DFT results

Task: estimate the r2SCAN on r2SCAN+rVV10 geometries result for a Si atom (in H8NSi3; bonded to 3 H and N; one of 2 alike) of the adsorbed product of the step O-H* + SiH3(NSi2H6) → O-SiH2(NSi2H6)* + H2 on a-SiO$_2$ with OH coverage of 4.1 nm⁻² (surface coverage 0.69 nm⁻²) (remark: one small patch, and a learned potential made the glass; the surface is metastable, as it has a lower form; the product may have lower forms).
Answer: Bader charge of Si (ground state) 2.72 e, Bader charge of Si (with the core hole, counting its charge) 2.06 e, adsorbate's gain of Bader electrons with the core hole (which overstates the charge transfer) 0.07 and range of the initial-state Si 2p3/2 shifts over the like atoms (highest less lowest) 0.30 eV